{"compound": "PtNb2S6", "space_group": "C2/m", "method": "OFR2", "density of states within about 0.2 eV of the Fermi energy [states/eV per atom]": 0.145}
{"compound": "Hf2Pt9Ga", "space_group": "P4/mmm", "system": "neutral Ga antisite on the Pt site (Ga_Pt) (site 3 of 4), periodic cell with 24 atoms", "method": "r²SCAN", "average outward displacement of the defect's nearest neighbors [Å]": -0.027, "largest displacement magnitude among host-lattice atoms [Å]": 0.058}
{"compound": "Ge3Si2C", "space_group": "I-4m2", "system": "(100) surface plane, hydrogen-terminated film, 3.7 Å thick", "method": "PBEsol", "conduction band minimum below the vacuum level [eV]": 3.50}
{"compound": "HfPtAl", "space_group": "P-62m", "system": "Pd substituting for Pt (next to 3 Al and 6 Hf), 1 in 9", "method": "rMS-RPBEl", "density of states within about 0.4 eV of the Fermi energy [states/eV per atom]": 0.350}
{"compound": "Hg3ZrSe2Cl6", "space_group": "P21/c", "system": "Ga-on-Hg substitution (Ga_Hg) (site 1 of 2), 16.7% Ga doping", "method": "HSE06+D3(BJ)", "remark": "doubtful: a hybrid seldom loses a moment, so this one has probably kept a false state from its start", "theoretical widest gap in the density of states around E_F [eV]": 2.505, "theoretical energy separation between the highest filled and lowest empty states [eV]": 0.000, "total spin magnetic moment of the cell [Bohr magnetons]": 0.000, "highest spin magnetic moment among all atomic sites [Bohr magnetons]": 0.000}
{"compound": "La3ScCo4Ge2Si2", "space_group": "I4mm", "method": "r2SCAN+rVV10", "atomic volume [A^3/atom]": 19.2}
{"compound": "2H-molybdenum diselenide", "system": "Hf-on-Mo substitution (Hf_Mo), on 1 of 8 sublattice sites", "method": "HSE06+D3(BJ)", "remark": "doubtful: it includes the strain energy of another functional's geometry", "substitution energy E_sub [eV]": -0.28}
{"compound": "LiCuGa2Se4", "space_group": "I-42m", "method": "PBEsol", "bulk modulus [GPa]": 55}
{"compound": "ordered Cd0.75Hg0.25Se0.75Te0.25", "space_group": "P3m1", "system": "neutral Cd vacancy (V_Cd) (site 2 of 3), 32-atom cell, chemical potentials of the pure elements", "method": "PBEsol", "remark": "doubtful", "formation energy [eV]": 2.57}
{"compound": "PbO2 (lead dioxide)", "space_group": "Pnma", "system": "Si-on-Pb substitution (Si_Pb), on 1 of 8 sublattice sites", "method": "TM", "remark": "doubtful: it includes the strain energy of another functional's geometry", "substitution energy E_sub [eV]": -3.92}
{"compound": "Sc5InSb2Te4", "space_group": "P1", "method": "PBEsol", "density of states within about 0.4 eV of the Fermi energy [states/eV per atom]": 0.474, "Sc3SbTe2–In3SbTe2 mixing energy (C2/c endmembers as reference) [meV atom⁻¹]": 15.25}
{"compound": "Cs4CuNi3As4", "space_group": "P1", "method": "r²SCAN", "theoretical band gap [eV]": 0.00}
{"compound": "CdHg4Se3STe", "space_group": "C2221", "method": "LDA", "remark": "doubtful: it includes the strain energy of another functional's geometry", "CdHg4Se4Te–CdHg4S4Te mixing energy (I-4m2 endmembers as reference) [meV atom⁻¹]": 4.644}
{"compound": "Ti5Mo", "space_group": "P-1", "system": "(001) surface, 6.6 Å film", "method": "HSE06", "theoretical band gap [eV]": 0.00}
{"compound": "CaTeO4", "space_group": "P2/c", "method": "r²SCAN", "unit-cell parameter a [Å]": 5.187, "lattice constant b [Å]": 5.835, "lattice constant c [Å]": 5.226}
{"compound": "CaMg2CdTe4", "space_group": "I4/mmm", "method": "HSE06", "atomic volume [A^3/atom]": 28.4}
{"compound": "ZrNbSn2Te2Se6", "space_group": "Pm", "method": "rev-vdW-DF2", "enthalpy of formation [eV per atom]": -0.59}
{"compound": "TaV5C4", "space_group": "C2/m", "method": "OFR2", "remark": "doubtful: it includes the strain energy of another functional's geometry", "enthalpy of formation [eV per atom]": -0.56}
{"compound": "In2Ga2Al3As7", "space_group": "Cm", "method": "HSE06", "theoretical widest gap in the density of states around E_F [eV]": 1.139, "theoretical energy separation between the highest filled and lowest empty states [eV]": 1.139}
{"compound": "Fe6Si", "space_group": "R-3m", "system": "Ru substituting for Fe (next to 8 Fe), 1 in 24", "method": "PBEsol", "density of states within about 0.4 eV of the Fermi energy [states/eV per atom]": 0.915, "spin polarization ratio near the Fermi energy [%]": 24.27, "total spin magnetic moment of the cell [Bohr magnetons]": 46.23, "highest spin magnetic moment among all atomic sites [Bohr magnetons]": 2.412}
{"compound": "Ni3Zn", "space_group": "I4/mmm", "method": "r²SCAN", "density of states within about 0.4 eV of the Fermi energy [states/eV per atom]": 0.777, "spin polarization ratio near the Fermi energy [%]": -50.42, "highest spin magnetic moment among all atomic sites [Bohr magnetons]": 0.512}
{"compound": "Rh2PtIn", "space_group": "I4/mmm", "system": "(100) surface plane, film thickness 8.0 Å", "method": "r²SCAN", "surface energy γ [J/m²]": 1.75}
{"compound": "RbTlS5", "space_group": "Cm", "system": "Te-on-S substitution (Te_S) (site 3 of 3), on 1 of 20 sublattice sites", "method": "PBEsol", "substitution energy E_sub [eV]": 0.28}
{"compound": "ordered Sr0.5Ca0.5Mg2O3", "space_group": "C2/m", "method": "HSE06+BSE", "n at 589 nm including e–h interaction": 1.936}
{"compound": "Hf2NiGeSi", "space_group": "C2/m", "method": "SevenNet-l3i5 (machine-learned potential)", "enthalpy of formation [eV per atom]": -0.83}
{"compound": "In2CrAlO6", "space_group": "R3", "system": "Si-on-Al substitution (Si_Al), on 1 of 4 sublattice sites", "method": "r²SCAN", "substitution energy E_sub [eV]": 2.84}
{"compound": "BaNi2SnSb", "space_group": "P4/nmm", "system": "neutral Sb vacancy, 30-atom cell", "method": "optB88-vdW", "density of states within about 0.4 eV of the Fermi energy [states/eV per atom]": 0.623}
{"compound": "Sc6RuBi2", "space_group": "P-62m", "system": "neutral H interstitial (H_i), periodic cell with 27 atoms", "method": "TM", "density of states within about 0.4 eV of the Fermi energy [states/eV per atom]": 0.866}
{"compound": "TaPt2SSe5", "space_group": "P3m1", "system": "neutral Pt vacancy (V_Pt) (next to 3 S and 3 Se), 36-atom cell, chemical potentials of the pure elements", "method": "r2SCAN+D3(BJ)", "formation energy [eV]": 4.13}
{"compound": "CaNbIr2Al", "space_group": "F222", "method": "PBEsol+SOC", "density of states within about 0.4 eV of the Fermi energy [states/eV per atom]": 0.683}
{"compound": "SmMnSi", "space_group": "P4/nmm", "system": "(100) surface plane, film thickness 3.9 Å", "method": "PBEsol+SOC", "surface energy γ [J/m²]": 1.48}
{"compound": "Ni2AuCu", "space_group": "I-4m2", "system": "neutral Au-on-Ni antisite (site 1 of 2), 32-atom cell", "method": "r²SCAN", "average outward displacement of the defect's nearest neighbors [Å]": 0.065, "largest displacement magnitude among host-lattice atoms [Å]": 0.093}